First-principles data

r²SCAN with half a core hole gives an O atom (neighbours Zn at 2.02 Å (which has 5 O), Zn at 2.04 Å (4 O), In at 2.17 Å (6 O), In at 2.21 Å (5 O)) in a-InGaZnO (In:Ga:Zn = 4:2:3) (quenched sample no. 3, free of defects, convolved with a 1 eV broadening function, energies calibrated on the observed peak of ZnO) (remark: such values missed their lab check; a learned potential made the glass) an oxygen K-edge XAS onset (0.25 Mb cross-section threshold) of 531.61 eV, an intensity-weighted mean energy of the O K-edge absorption (528–548 eV) of 538.57 eV, an O K-edge XANES peak energy (peak 1 of 3) of 533.5 eV, an O K-edge absorption peak energy (2nd of 3 peaks) of 536.7 eV and an oxygen K-edge NEXAFS peak position (3rd peak out of 3) of 541.9 eV. PBEsol predicts that polar orthorhombic (Pca21) Hf0.5Zr0.5O2 with La on 6.25% of the cation sites and compensating vacancies on 1.56% of the O sites ((111) film at -2% biaxial strain, one quasi-random Hf15Zr15La2O63 cell, single domain, axis 1 the long one and 3 along the polarization as counted from fluorite) (remark: not checked against measurements) has an effective piezoelectric coefficient d33,f of a clamped film along the film normal of -6.28 pm/V. r²SCAN+rVV10//rev-vdW-DF2 gives the reaction Sc(N(CH3)2)* → Sc* + N(CH3)2* on Al/Sc-terminated Al3Sc(111) (remark: this method puts whole depositions too far uphill) a reaction energy for separately adsorbed reactants and products of 1.03 eV. r²SCAN+rVV10 gives wurtzite ZnO with 16.7% Mg on the cation sublattice ((0001) film, biaxial strain ε = -1%, one quasi-random cation arrangement in a Zn40Mg8O48 cell) (remark: not checked against measurements) a unit-cell dimension a of 3.199 Å and a unit-cell parameter c of 5.234 Å. dielectric-dependent range-separated hybrid r²SCAN predicts that Mo-site Pt in free-standing 2H-MoSe2 single layer (remark: the defect holds the carrier little better than the perfect sheet does; a charge is only barely stable; such values missed their lab check) has a (1-/2-) defect level above the top of the valence band of 2.42 eV, a (1-/2-) defect level below the bottom of the conduction band of 0.01 eV and a defect level ε(-1/-2) with respect to the vacuum level of -3.56 eV. r²SCAN+rVV10 with HSE06 band edges gives B on Mo's site in 2H-MoS2 (space group P63/mmc) (in the growth that favours it most, with chemical potentials relative to the elements of -0.75 eV for B and -2.38 eV for Mo) (remark: not checked against measurements) a formation energy in the +1 charge state with the Fermi level at the valence band maximum of 3.77 eV, a formation energy in the -1 charge state with the Fermi level at the valence band maximum of 4.17 eV, a formation energy in the -2 charge state with the Fermi level at the valence band maximum of 5.26 eV and an E_form (EF at midgap) of 3.43 eV. HISS gives a Si dangling bond (backed by three Si, a centre of the Pb family) near the interface of Si(110) surface covered with SiO2 (0.9 Å into the Si from interface 1, total charge 0, reaction: Si• + NH3 → Si-NH2 + H) (remark: one path at one site in one model; the released atom ends up bonded, not free; an end point may not be fully relaxed; not checked against measurements) an EFS relative to neutral DB + NH3(g) of 0.58 eV. r²SCAN gives Al2O3 (space group R-3c, no. 167) (corundum structure, uniaxial tension along [10-1-1], all other stress components relaxed) a strain energy at 1% tensile strain of 1.0 meV/atom, a strain energy at 2.5% tensile strain of 5.9 meV/atom, a strain energy at 5% tensile strain of 21.8 meV/atom, a strain energy at 7.5% tensile strain of 44.4 meV/atom, a strain energy at 8.8% tensile strain of 57.1 meV/atom and a strain energy at 10% tensile strain of 70.1 meV/atom. DD-PBE0 gives amorphous gallium zinc oxide (1:1 Ga:Zn) with one O replaced by N (on O site, pre-defect bond distances to Ga/Zn/Zn = 1.80/1.85/1.96 Å, EC − EF = 0, w.r.t. ½N2 and ½O2) (remark: a learned potential made the glass; not checked against measurements, and a related check on crystals missed; a single hole may be bound too weakly; one site in one model) a charged-state formation energy (q = 0) of 4.65 eV. BEEF-vdW on rescaled rev-vdW-DF2 geometries predicts that Si-terminated C49-TiSi2(021) with one Ti atom 1.3 Å below the surface replaced by Pt (axes a < c < b, Pt relaxes off the site) (remark: the same calculation in rev-vdW-DF2 missed its lab check on pure metals; the real surface would probably be partly covered by its own adatoms) has a formation energy of substitutional Pt on the Ti site (referenced to the elemental solids) of 1.14 eV and a segregation energy ΔE_seg referenced to a like site 4.5 Å beneath the surface (negative values favour this site) of -1.37 eV. B2GP-PLYP-D3(BJ)//ωB97X-D3(BJ) predicts that the gas-phase dissociation GaCl2(NHtBu) → GaCl2 + NHtBu (remark: not checked against measurements) has a bond dissociation energy (BDE) at 0 K of 3.54 eV. rev-vdW-DF2//r²SCAN+rVV10 gives a neutral Sn atom on Si's site in clean 2×1-reconstructed Si(001) with two top layers of Ge (2.36 nm² surface cell) (remark: r2SCAN+rVV10 missed its lab check) an E_seg, 9th → 3rd layer, between dimer rows (negative if favorable) of -0.32 eV, an E_seg(9→4), inter-row site, negative = favourable of -0.16 eV, an energy change on moving the atom from the ninth to the fourth layer, beneath a dimer row of -0.02 eV and a segregation energy from layer 9 to layer 6, negative if favorable of -0.04 eV. LAK on r²SCAN geometries gives an O atom (bonded to 4 Zn; 3.18 Å from the defect) at an O vacancy (charge 0; the missing O was bonded to 1 Ga and 2 Zn; nearest metals Ga at 1.6 Å, Zn at 1.7 Å, Zn at 2.4 Å, Zn at 2.8 Å and Zn at 2.8 Å) in amorphous Ga-Zn-O with Ga:Zn = 1:5 (remark: such values missed their lab check; a learned potential made the glass) a ¹⁷O quadrupolar coupling constant C_Q of 1.36 MHz. r²SCAN+rVV10 gives Y,W-codoped polar orthorhombic ZrO2 (Pca2₁) with 12.5% Y and 6.25% W on the cation sites (zero stress, one Zr26Y4W2O64 special quasirandom structure (SQS)) (remark: not checked against measurements) a ⟨ε∞⟩ of 5.03. PBEsol on HSE06 geometries gives the point defect As_Zr in monoclinic ZrO2 (space group P2_1/c, no. 14) (charge -2, spin 1/2, about C1 symmetry, nucleus: O with 1 As at 1.85 Å and 2 Zr at 2.04 to 2.19 Å, 1.85 Å from the atom with the most spin) (remark: this charge is never the stable one) a ¹⁷O isotropic hyperfine coupling constant of -3.55 MHz, an anisotropic part b of the ¹⁷O hyperfine interaction (A∥ = a_iso + 2b) of -7.22 MHz, a ¹⁷O quadrupole coupling constant of -3.72 MHz and a Voronoi spin population of the atom of 0.059 electrons. harmonic transition-state theory on optB88-vdW//rev-vdW-DF2 gives the reaction SiH4* → SiH3* + H* on Co/Si-terminated CoSi(100) precovered with 8.5 Cl per nm² (1.17 nm² cell) (remark: the same calculation in rev-vdW-DF2 missed its lab check on clean surfaces' barriers; the surface itself rearranges) a 200 °C forward rate constant, log10(k/s⁻¹) of -0.7, a 300 °C forward rate constant, log10(k/s⁻¹) of 1.3, a 400 °C forward rate constant, log10(k/s⁻¹) of 2.6, a log₁₀(k_−1/s⁻¹), reverse step, per site with θ = 1 for each reacting adsorbate, T = 300 °C of 9.4 and a log10 γ (reaction probability per gas-phase collision with the surface, no blocking by the layer, 300 °C) of -10.2. HSE06 gives H at an interstitial site in amorphous In-Ga oxide (In:Ga = 2:1 at. ratio) (average of 6 sites, each surrounded by 1 In + 1 Ga) (remark: a learned potential made the glass; not checked against measurements; in r2SCAN it would probably ionise first at some sites) a minimum one-step diffusion barrier for H hopping between metal neighbors in the -1 charge state of 0.81 eV. a collision-limit estimate on ωB97M(2)//PBE0-D3(BJ) predicts that the gas-phase reaction BaCl2 → BaCl + Cl (remark: not checked against measurements) has a log₁₀ of the upper-bound high-pressure-limit rate coefficient in s⁻¹ at 200 °C of -36.8, a log₁₀ of the upper-bound high-pressure-limit rate coefficient in s⁻¹ at 300 °C of -27.7 and a log₁₀ of the upper-bound high-pressure-limit rate coefficient in s⁻¹ at 400 °C of -21.2. RPBE//r²SCAN+rVV10 gives the etch step (*NH)3SiF + CH3F(g) → (*NH)2SiF2 + *NH(CH3) (CH3F breaking the Si-N back bond; NH in place of three of the site's O neighbours) on α-cristobalite SiO2(101) with 4.9 single silanols per nm² (1.63 nm² cell) (remark: r2SCAN+rVV10 missed its lab check on barriers) an activation barrier relative to the adsorbed state of 2.85 eV, a ΔETS (relative to the separated reactants) of 2.85 eV and a reverse reaction barrier of 2.46 eV. optB88-vdW//rev-vdW-DF2 gives the CNC(CH3)NC* + O* → CNC(CH2)NC* + OH* step on the (0001) surface of Ru (remark: the same calculation in rev-vdW-DF2 missed its lab check) a ΔE‡ from the separately adsorbed reactants of 1.53 eV. transition-state theory on rev-vdW-DF2//r²SCAN+rVV10 gives H2 adsorbed on a full inhibitor layer of iodoethane (bound by EtI → C2H5* + I*; 2.7 per nm²) on Cu(111) (clean surface) (1.48 nm² supercell) (remark: r2SCAN+rVV10 missed its lab check on layers' densities and losses) a lg(k_des/s⁻¹), molecular desorption, T = 150 °C of 12.3, a lg(k_des/s⁻¹), molecular desorption, T = 250 °C of 12.2, a lg(k_des/s⁻¹), molecular desorption, T = 350 °C of 12.1 and a lg(k_des/s⁻¹), molecular desorption, T = 450 °C of 12.1. HSE06 (relaxed in HSE06) predicts that N on O's site in amorphous InGaZnO4 of low density (4.75 g/cm³) (at an O site originally bonded to Ga at 1.82 Å, In at 2.06 Å, In at 2.11 Å) (remark: a learned potential made the glass; not checked against measurements, and a related check on crystals missed; one site in one model) has a (1+/0) defect level below the bottom of the conduction band of 0.94 eV, a (0/1-) defect level below the bottom of the conduction band of 0.46 eV, a (1+/1-) defect level above the top of the valence band of 2.07 eV, a (1+/0) defect level above the top of the valence band of 1.83 eV and a (0/1-) defect level above the top of the valence band of 2.31 eV. B2GP-PLYP-D3(BJ)//ωB97X-D3(BJ) gives the gas-phase dissociative ionization e⁻ + Ru(CO)4(SMe2) → Ru(CO)3(SMe2) + CO⁺ + 2 e⁻ (remark: not checked against measurements) a thermochemical threshold at 0 K of 15.29 eV. RPBE//rev-vdW-DF2 gives Al(hfac)(CH3)2 adsorbed on Al-terminated θ-CuAl2(001) (hfac: hexafluoroacetylacetonate) (remark: the same calculation in rev-vdW-DF2 missed its lab check) an E_ads (negative if bound) of -0.61 eV and a formation energy E_f with respect to solid aluminum and gaseous CH4, H2O, HF and H2 of 10.44 eV.